Calculations on 2H-barium cobaltite (P6$_{3}$/mmc, hexagonal) with r2SCAN (remark: the magnetic order is undecided) yield a net moment of 0.20 μB/atom.